DFT results

[r2SCAN+rVV10] OH-terminated α-cristobalite SiO2(101) bearing 4.9 single Si–OH groups per square nanometer, C atom (in C5H13OSi; bonded to 3 H and C; one of 2 alike) of the adsorbed product of the step O-SiMe2(NMe2)* + iPrOH → O-SiMe2(OiPr)* + HNMe2 (earlier: SiMe2(NMe2)2 binds at O-H and loses NMe2 as HNMe2), surface coverage 0.61 nm⁻² (remark: the product may have lower forms): bonded C–H distance = 1.09 angstrom, r(C-C) = 1.51 angstrom, height above the topmost non-hydrogen atom of the adsorbate-free surface = 1.5 angstrom